Simulation summary

crystal & space group & case & theory & result \\
\hline
BaCuZn2 & R-3m & - & DFT (PBEsol) & total magnetic moment per atom 0.00 μB per atom \\
Cd2SeS & Pmc21, #26 & - & DFT (r2SCAN) & K0 56 GPa \\
Bi2Ge4Se5S2 & Cm, #8 & - & r²SCAN+D4 & mean atomic volume 24.7 Å³ per atom \\
LaNb3O6 (lanthanum niobium oxide) & P6322, #182 & - & r²SCANh & total magnetic moment per atom 0.00 μB per atom \\
Sc5SiSe4 & I4/m, #87 & - & DFT (r2SCAN) & mean atomic volume 20.5 Å³ per atom \\
LuHf2B2N2 & R-3m, #166 & - & optB86b-vdW & mean atomic volume 11.3 Å³ per atom \\
Li3Ti4NiPt3In3Sn & Cm & - & hybrid DFT (HSE06) & calculated minimum vertical gap between the valence and conduction bands 1.08 eV \\
Na3SnCl7 & Cm & - & r²SCAN+rVV10 & formation energy from the elements -1.68 eV atom⁻¹ \\
Ag2In2Te3Se & C2, #5 & temperature: 900, bands: hse06, carriers: holes, doping: 19 & phonons at Γ and the response to a field (r²SCAN) & total (electronic + ionic) dielectric constant passed to AMSET 12.3; effective polar optical phonon energy ħω_po 20 meV \\
Ti3NbO7N & Cm, #8 & - & DFT (r2SCAN) & total magnetic moment per atom 0.00 μB per atom \\
CrSi12As6 (0001) surface & R-3, #148 & - & DFT (r2SCAN) & work function Φ 3.78 eV \\
Ti2ReB2 (titanium rhenium boride) & P4/mbm, #127 & - & DFT (r2SCAN) & total magnetic moment per atom 0.00 μB per atom \\